| crystal | space group | case | functional | result |
|---|---|---|---|---|
| orthorhombic Au2BaO4 | Cmmm | - | DFT (r2SCAN) | optical permittivity ε_opt 4.41; lowest Γ-point optical vibrational wavenumber 69 cm-1; ω_max(Γ) with LO–TO splitting 685 cm-1 |
| hexagonal ScAuS2 | P6_3/mmc | temperature: 300 | r²SCAN+rVV10 | largest principal value of the r2SCAN BTE lattice thermal conductivity tensor at 300 K 7.19 W m-1 K-1; worst-direction phonon thermal conductivity kph at 300 K (Boltzmann transport, r2SCAN) 6.26 W m-1 K-1; lattice thermal conductivity anisotropy ratio κ_max/κ_min at 300 K (BTE, r2SCAN) 1.15; direction-averaged phonon thermal conductivity of the isotopically pure crystal at 300 K from the Boltzmann transport equation with r2SCAN 6.59 W m-1 K-1; mean relative phonon linewidth at 300 K (BTE, r2SCAN) 2.0 %; off-diagonal share of the lattice thermal conductivity at 300 K from r2SCAN Boltzmann transport 2 % |
| cubic OsTcTh2 | Fm-3m | - | DFT (r2SCAN) | atomic volume 23 Å^3/atom |
| cubic antiperovskite AlLa3N | - | - | DFT (r2SCAN) | resistivity ρ at 300 K 41 μΩ·cm |